First-principles data

compound; symmetry; system; method; remark; result
rhombohedral AlSnS2; #166; -; r2SCAN; -; daylight transmittance of a 10 nm film 48 %
monoclinic LaAgSnTe3; #11; hole transport; r2SCAN + SOC; The undoped crystal's own electrons and holes change the coefficient by 10 μV/K or more up to 10¹⁸ per cm³ at 900 K, and the second set's often at heavier doping and lower temperature too. Those values hang on the gap, and on giving electrons and holes the same relaxation time. r2SCAN usually makes a gap too narrow. HSE06 gives these bands a gap of 1.11 eV; 300 K Seebeck coefficient when doped to 1e+21 carriers per cubic centimeter 23 μV/K
trigonal Li4Zn2F9; #165; -; HSE06; -; calculated band-gap energy 0.30 eV
monoclinic Cs2Au2Hg; #15; -; r2SCAN; -; "magnitude of C_Q(Au) 304 MHz; highest nuclear quadrupole resonance frequency of gold 158 MHz; EFG V_zz (Hg) 18.6 ×10²¹ V/m²; EFG asymmetry parameter η at the Hg site 0.39; magnitude of C_Q(Hg) 174 MHz; highest nuclear quadrupole resonance frequency of mercury 89.2 MHz"